Calculated properties

Pt(111)/monoclinic HfO2(010)/Pt(111) stack, Hf atom (bonded to 5 O at 1.98 to 2.24 Å and 2 Pt at 3.03 to 3.06 Å; 3.6 Å from the defect's centre; 3.0 Å into the monoclinic HfO2(010) from the electrode's outer plane) at C on O's site (1.3 Å outside the electrode's outer plane) in a stack by r2SCAN ΔSCF (remark: atoms' shifts narrowly missed their lab check; one small model of the interface; atoms move off their sites; the oxide's binding energies are probably too high) → offset of the solid's Fermi-referenced Hf 4f binding energy from the vacuum-referenced Hf 4f ionization energy of gaseous HfF4 -9.02 eV
TiN(111)/o-Hf0.5Zr0.5O2/TiN(111) capacitor, Hf atom (bonded to 5 O at 2.01 to 2.20 Å and 1 Ti at 3.43 Å; 2.5 Å from the defect's centre; 2.8 Å into the orthorhombic Hf0.5Zr0.5O2 from the electrode's outer plane that the polarization points away from) at an O vacancy (1.4 Å outside the electrode's outer plane that the polarization points away from) in a stack by r2SCAN ΔSCF (remark: atoms' shifts narrowly missed their lab check; one small model of the interface; the stack's own moments are left out; a final state screened by an electron from the metal, up to 1 eV under the poorly screened one; the oxide's binding energies are probably too high) → offset of the solid's Fermi-referenced Hf 4f binding energy from the vacuum-referenced Hf 4f ionization energy of gaseous HfF4 -8.99 eV